H/Si(001)-(2×1), H-covered everywhere but the reaction site, reaction SiHCl3(g) → SiCl3* + H* (dissociative adsorption) at neighbouring atoms of two dimers in one row (bare Si and bare Si), cell cross-section 2.36 nm² parallel to the surface / r²SCAN+rVV10 (remark: not checked against measurements) / adsorption energy of the reactant before it reacts (negative values mean binding) -0.36 eV / energy of reaction, from isolated reactants to product -2.65 eV
oxygen vacancy near the a-SiO2/a-InGaZnO4 interface (model 2), in the amorphous SiO2, 1.8 Å away from interface 2 / HISS (remark: one site in one model; shallow levels aren't counted) / thermodynamically stable charge state with EF at the valence band maximum of amorphous InGaZnO4 2 e / q at EF = E_CBM of amorphous InGaZnO4 0.00 e